Calculated properties

| compound | symmetry | case | theory | remark | result |
|---|---|---|---|---|---|
| CaO4Cl2 | - | neutral point defect V_Ca in a sheet, 28-atom cell, from the pure elements | HSE | doubtful: it includes the strain energy of another functional's geometry | formation energy 9.57 eV |
| NbCo5PtAl | Amm2 | - | r²SCAN | - | net magnetic moment 0.75 μB/atom |
| Co3Ag2Cu2 | I4mm | (100) face, 4.0 Å film | HISS | - | calculated band gap 0.00 eV |
| ScTi2N2 | Immm | - | GGA-PBEsol | - | volume 12.1 Å³/atom |
| Rb4CdCl6 | R-3c | - | r²SCAN | - | calculated widest gap near the Fermi level 4.682 eV; calculated gap between filled and empty levels 4.682 eV |
| Y3Pt2PdIn2Sn | Amm2 | (010) face, 13.3 Å film | GGA-PBEsol | doubtful | density of states within about 0.2 eV of the Fermi level 0.659 states/eV per atom |
| Cu4Si2Se5S | Cm | - | HSE | - | calculated band gap 1.86 eV |
| Ti8Si | I4/mmm | (100) face, 17.2 Å film | r²SCAN | - | mean distance to the nearest neighbour 2.726 Å; distance between the film's outermost nuclei 15.76 Å; shortest distance between two atoms 2.323 Å |
| cobalt titanate | R-3 | (0001) face, 4.6 Å film | GGA-PBEsol | - | mean distance to the nearest neighbour 1.845 Å; distance between the film's outermost nuclei 2.414 Å; shortest distance between two atoms 1.819 Å |
| MnNiSn | P6_3/mmc | (11-20) face, 6.5 Å film | HSE | - | calculated band gap 0.00 eV |
| strontium orthogermanate | P2_1/c | point defect In_Sr (8-fold site), 1 in 8 | HSE | - | calculated widest gap near the Fermi level 2.326 eV; calculated gap between filled and empty levels 0.900 eV; net spin moment of the cell 1 μB; largest spin moment on one atom 0.239 μB |
| HfGe | Fm-3m | - | rev-vdW-DF2 | - | density of states within about 0.4 eV of the Fermi level 0.260 states/eV per atom |
| Fe3Co2Ni7 | Pm | - | HSE12 | doubtful: the cells may be in different spin or electronic states, so their differences needn't come from the stated change | density of states within about 0.4 eV of the Fermi level 0.165 states/eV per atom; spin polarisation near the Fermi level 5.14 %; largest spin moment on one atom 3.459 μB |
| SnSb2Te4 | R-3m | - | GW (G₀W₀@r2SCAN) | doubtful: the step to a band edge, which was taken from another method's bands, may not hold here | calculated widest gap near the Fermi level 0.396 eV; calculated gap between filled and empty levels 0.396 eV |
| titanium trialuminide | - | (111) film, about 11 Å thick | r²SCAN | - | density of states within about 0.2 eV of the Fermi level 0.340 states/eV per atom |
| MnCo | P-3m1 | (10-10) face, 10.6 Å film | GGA-PBEsol | doubtful | net magnetic moment 0.61 μB/atom |
| ZrTi7C4 | Pm | neutral point defect V_C (site 1 of 3), 36-atom cell, from the pure elements | HSE | doubtful: it includes the strain energy of another functional's geometry | formation energy 3.04 eV |
| YWN3 | C2/m | - | GGA-PBEsol | - | bulk modulus 162 GPa |
| Ca2SF2 | I4/mmm | - | r²SCAN | - | shear modulus (Hill average) 24.82 GPa; Young's modulus (Hill average) 66.63 GPa; Poisson's ratio (Hill average) 0.343 |
| TiCu3Te3Se | R3m | point defect S_Te, 1 in 12 | LDA | - | density of states within about 0.4 eV of the Fermi level 0.625 states/eV per atom |
| CsCl-type CoGa | - | point defect Au_Co, 1 in 16 | r²SCAN | - | substitution energy 0.51 eV |
| ilmenite-type zinc metasilicate | - | point defect In_Zn, 1 in 8 | r2SCAN+D3(BJ)-ATM | - | substitution energy 2.94 eV |
| ZrCo4Au | F-43m | Pt substituting for Co, 1 in 16 | GGA-PBEsol | - | density of states within about 0.4 eV of the Fermi level 1.238 states/eV per atom; spin polarisation near the Fermi level -63.45 %; net spin moment of the cell 18.08 μB; largest spin moment on one atom 1.367 μB |
| CaCuPtGe2 | I-4m2 | Sr substituting for Ca, 1 in 5 | GGA-PBEsol | - | substitution energy 0.05 eV |
| TaPt | P4/mmm | (101) face, 13.8 Å film | HSE | doubtful: it includes the strain energy of another functional's geometry | surface energy 2.47 J/m2 |
| LiBi3O4At2 | Amm2 | (110) face, 5.9 Å film | r2SCAN+D3(BJ) | - | electron affinity 3.13 eV |
| SrIrRhO6 | P312 | - | GGA-PBEsol | - | density of states within about 0.4 eV of the Fermi level 0.684 states/eV per atom; spin polarisation near the Fermi level 7.19 %; largest spin moment on one atom 0.485 μB |
| ZrCu3 | P6_3/mmc | (0001) face, 8.4 Å film | HSE | - | calculated band gap 0.00 eV |
| HfZrTiS6 | P3m1 | point defect N_S (site 1 of 6), 1 in 24 | r2SCAN+D3(BJ) | - | calculated gap between filled and empty levels 0.000 eV |
| Nb2MoSe2Te4 | P3m1 | point defect S_Te (site 3 of 4), 1 in 16 | optB88-vdW | doubtful: it includes the strain energy of another functional's geometry | substitution energy -1.66 eV |
| Pd6Ag5Bi | Cmmm | - | GGA-PBEsol | - | bulk modulus 149 GPa |
| SrCa3Mg4 | P4/mmm | neutral point defect V_Ca (site 1 of 3), 32-atom cell | GGA-PBEsol | - | density of states within about 0.4 eV of the Fermi level 0.890 states/eV per atom |